According to HSE06, the iron interstitial (Fe_i) in GaN (gallium nitride) (charge +2, spin 2, about Cs symmetry, nucleus: Ga with 4 N at 1.89 to 2.06 Å and 1 Fe at 2.52 Å, 2.52 Å from the atom with the most spin, mean of 2 alike) (remark: the isotropic part lacks core polarization) has a smallest-magnitude principal value of the ⁶⁹Ga hyperfine tensor of -8.47 MHz, an intermediate-magnitude principal value of the ⁶⁹Ga hyperfine tensor of -9.79 MHz and a largest-magnitude principal value of the ⁶⁹Ga hyperfine tensor of -11.0 MHz.